Simulation summary

## HfO2:Mg (Pca2₁, 6.25% cation-site substitution, 3.12% of O sites vacant for charge balance), clamped to the polar phase's (111) plane at 0% biaxial strain, in its own lowest orientation, one quasi-random Hf30Mg2O62 cell
LDA results
remark: not checked against measurements
shortest pseudocubic lattice parameter: 4.986 angstrom
length of the middle pseudocubic axis: 5.001 angstrom
max(apc, bpc, cpc): 5.166 angstrom

## HfO2:Ca (Pca2₁, 6.25% cation-site substitution, 3.12% of O sites vacant for charge balance), clamped to the polar phase's (001) plane at -2% biaxial strain, in its own lowest orientation, one quasi-random Hf30Ca2O62 cell
r2SCAN+rVV10 results
remark: not checked against measurements
shortest pseudocubic lattice parameter: 4.922 angstrom
length of the middle pseudocubic axis: 5.136 angstrom
max(apc, bpc, cpc): 5.267 angstrom

## tetragonal (P42/nmc) Hf0.5Zr0.5O2 with S on 1.56% of the anion sites, stress-free, one quasi-random Hf16Zr16O63S cell
LDA results
remark: not checked against measurements
shortest pseudocubic lattice parameter: 5.047 angstrom
length of the middle pseudocubic axis: 5.049 angstrom
max(apc, bpc, cpc): 5.157 angstrom

## P21/c monoclinic phase of Hf0.75Zr0.25O2 with Y dopants at 12.5% of cation sites and charge-neutralizing O vacancies at 3.12% of sites, stress-free, one quasi-random Hf21Zr7Y4O62 cell
GGA-PBEsol results
shortest pseudocubic lattice parameter: 5.153 angstrom
length of the middle pseudocubic axis: 5.200 angstrom
max(apc, bpc, cpc): 5.306 angstrom